Calculated properties

Formula & Case & Theory & Remark & Result \\
\hline
Mg_Ru substitution at the Σ3 (111)[1$\bar{1}$0] STGB in CsCl-type RuAl & boundary loaded with 6.49 solute atoms per nm² & r²SCAN + Landauer transport & this method missed its lab check on pure metals' clean boundaries; the solute changed the boundary's structure; may not be converged & specific resistance added to the clean boundary's 1.87 fΩ m²; specific resistance 3.37 fΩ m²; mean electron reflection probability 82.4 %; Landauer conductance per area 0.2443 ×10¹⁵ S/m² \\
Ti-decorated Σ13 [001](510) symmetrical tilt boundary in fcc aluminum & substitutional at Al site, 2.46 solute atoms/nm² & LAK + Landauer transport & the same calculation in r2SCAN missed its lab check on pure metals' clean boundaries; may not be converged & specific resistance added to the clean boundary's 0.221 fΩ m²; specific resistance 0.526 fΩ m²; mean electron reflection probability 42.9 %; Landauer conductance per area 0.8164 ×10¹⁵ S/m² \\
fcc Rh Σ3(111)[1$\bar{1}$0] symmetric tilt GB (coherent twin) with Sn solute & substitutional at Rh site, 3.2 solute atoms/nm² & PBEsol + Landauer transport & the same calculation in r2SCAN missed its lab check on pure metals' clean boundaries; the solute hardly binds there; the solute's site lies off the boundary plane; may not be converged & specific resistance added to the clean boundary's 0.224 fΩ m²; specific resistance 0.302 fΩ m²; mean electron reflection probability 39.9 %; Landauer conductance per area 1.323 ×10¹⁵ S/m² \\
Zn substituting for Cu at the (112)[1$\bar{1}$0] symmetric tilt grain boundary in θ-CuAl$_{2}$ & boundary loaded with 1.21 solute atoms per nm² & LAK + Landauer transport & the same calculation in r2SCAN missed its lab check on pure metals' clean boundaries; may include another fault beside the boundary; a lower structure may exist; may not be converged & specific resistance added to the clean boundary's 0.002 fΩ m²; specific resistance 0.614 fΩ m²; mean electron reflection probability 37.4 %; Landauer conductance per area 0.6094 ×10¹⁵ S/m² \\
Ta_Ni substitution at the Σ3 (111)[1$\bar{1}$0] STGB in CsCl-type NiAl & boundary loaded with 7.04 solute atoms per nm² & r²SCAN + Landauer transport & this method missed its lab check on pure metals' clean boundaries; the solute changed the boundary's structure; may not be converged & specific resistance added to the clean boundary's 1.17 fΩ m²; specific resistance 1.87 fΩ m²; mean electron reflection probability 66.9 %; Landauer conductance per area 0.3572 ×10¹⁵ S/m² \\
C interstitial at the asymmetric Σ75 (3 $\bar{4}$ 0)/(2 $\bar{1}$1 10) grain boundary in fcc Ir (misorientation 52.2°) & site 145 of 160, sorted from most to least stable with an ML potential, 0.9 solute atoms nm⁻² & LAK + Landauer transport & the same calculation in r2SCAN missed its lab check on pure metals' clean boundaries; it moved off that site as it relaxed & specific resistance added to the clean boundary's 0.032 fΩ m²; specific resistance 0.648 fΩ m²; mean electron reflection probability (incident from the (3 -4 0) grain) 56.7 %; mean electron reflection probability (incident from the (2 -11 10) grain) 55.9 %; Landauer conductance per area 0.8693 ×10¹⁵ S/m² \\
manganese at the symmetric [$\bar{1}$11] tilt boundary Σ7 (321) of fcc copper & substitutional at Cu site, 1.05 solute atoms/nm² & LDA + Landauer transport & the same calculation in r2SCAN missed its lab check on pure metals' clean boundaries; the functionals differ widely on the added resistance; what a magnetic solute adds depends strongly on the functional; may not be converged & specific resistance added to the clean boundary's 0.029 fΩ m²; specific resistance 0.180 fΩ m²; mean electron reflection probability 17.1 %; Landauer conductance per area 0.9503 ×10¹⁵ S/m² \\
scandium-containing Σ = 7 (321)[$\bar{1}$11] symmetrical tilt boundary in body-centred cubic Mo & substitutional at Mo site, 5.38 solute atoms/nm² & PBEsol + Landauer transport & the same calculation in r2SCAN missed its lab check on pure metals' clean boundaries; the solute changed the boundary's structure; may not be converged & specific resistance added to the clean boundary's 0.157 fΩ m²; specific resistance 0.895 fΩ m²; mean electron reflection probability 52.4 %; Landauer conductance per area 0.5856 ×10¹⁵ S/m² \\